Calculated properties

ZnO (space group P6_3mc) doped with 8.8×10²⁰ cm⁻³ of F replacing 2.08% of the O atoms, periodic neutral impurities, r2SCAN lattice of the undoped host, spin-orbit coupling neglected
functional: LAK on r2SCAN geometries
remark: not checked against measurements
EF − E_CBM: 1.014 eV

gallium nitride, H(i)–V(N) complex, μ_tot(q = +2) = 0 μB, μ_tot(q = +1) = 1 μB
functional: r²SCAN
remark: one charge is never the lowest (negative U); one vibration describes it poorly; such barriers missed their lab check, and real ones can be far lower
classical barrier for hole capture at charge state +1 (configuration-coordinate diagram): 0.19 eV

the reaction MoOBr4* → MoOBr3* + Br* on Mo(321)
functional: rev-vdW-DF2
remark: this method puts whole depositions too far uphill
ΔE of reaction with adsorbates at infinite separation: -2.44 eV

atomic H adsorbed on Ni/Si-terminated NiSi(111) precovered with 7.8 Si per nm², 1.16 nm² cell
functional: optB88-vdW//rev-vdW-DF2
remark: the same calculation in rev-vdW-DF2 missed its lab check on clean surfaces; the surface itself rearranges
formation energy relative to H2(g): -0.35 eV
change in E_ads with respect to the pristine surface (positive = less strongly bound): 0.27 eV

TiN(111) with θ(O) = 1 at the next N sites and θ(H) = 1/3 on top of the O, reaction O-H* + MoOCl4 → O-MoCl4(OH)*, cell footprint 0.93 nm²
functional: optB88-vdW//r2SCAN+rVV10
remark: r2SCAN+rVV10 missed its lab check on barriers
ETS relative to the separated reactants: -1.31 eV

amorphous HfAl2O5, reaction Al-O + NH3 → Al-NH2 + H-O of one molecule with one Al-O bond, lowest found in a search over such bonds
functional: r2SCAN+rVV10
remark: this method missed its lab check on reaction energies; a learned potential made the glass; the search is unsure in glasses with a metal; includes a lasting rearrangement of the glass
reaction energy relative to the gas-phase molecule and the pristine glass (negative = exothermic): -0.12 eV

AlN(0001) with 75% of the surface Al atoms bearing NH2 and 25% bearing NH3, reaction N-H* + Hf(NMe2)4 → N-Hf(NMe2)3* + HNMe2 (Hf(NMe2)4 = tetrakis(dimethylamido)hafnium), cell footprint 1.00 nm²
functional: r2SCAN+rVV10
remark: not checked against measurements; includes a surface proton's move; the polar slab has an unscreened field
reaction energy from the separated reactants to the separated products: -1.30 eV

substitutional Si on the Ti site at the coherent C54 TiSi2(001)/O-terminated α-quartz SiO2(0001) interface, one antisite atom per 0.59 nm², matched at 1:1 surface cells, rotated by 0.1°, SiO2 strained by -2.9% and -3.4%, with a the shortest axis and c the longest
functional: r²SCAN
remark: not checked against measurements; an idealized interface, with no sites tried inside the SiO2; the antisite atom relaxes over 1 Å off that site
E_seg,min (from a substitutional site in bulk TiSi2, negative if bound): -3.47 eV

am-Ga2O3, Ga atom (bonded to 5 O; 2.66 Å from the defect) at interstitial H (charge -1; as a hydroxyl; nearest metals Ga at 2.2 Å, Ga at 2.7 Å, Ga at 3.0 Å, Ga at 3.2 Å and Ga at 3.3 Å)
functional: HSE06 on r2SCAN geometries
remark: such values missed their lab check; a learned potential made the glass; metals trap two of the electrons, and in HSE06 such forms are almost never as stable as charge +1; includes a lasting rearrangement of the glass
nuclear quadrupole coupling constant C_Q of ⁷¹Ga: 17.5 MHz

ZnInGaO4 in R3m, Mn on Zn's site
functional: r2SCAN with HSE06 band edges
remark: this method missed its lab check
maximum stable charge state, q_max: 3 e
lowest stable charge state q: 0.00 e

gaseous IrCp(CO)(OH2), name: aqua(carbonyl)(cyclopentadienyl)iridium
functional: ωB97X-D3(BJ)
Hirshfeld partial charge on iridium: -0.02 e
net Hirshfeld charge on the C₅H₅ ligand: -0.04 e
charge on the carbonyl ligand from Hirshfeld population analysis: -0.18 e
Hirshfeld charge on the aqua ligand: 0.24 e

clean alpha-Al2O3 (0001), ordered monolayer of the thiol C12H10S (R-SH → RS* + H*, R = biphenyl-4-yl, H* on a surface anion), 1-molecule cell, 2.56 molecules/nm²
functional: rev-vdW-DF2
remark: not checked against measurements
grafting energy per molecule from the vapour onto the ungrafted surface (favourable when negative): -1.88 eV
reaction energy per unit area relative to the uncoated surface and gas-phase molecules (negative = favorable): -4.8 eV/nm²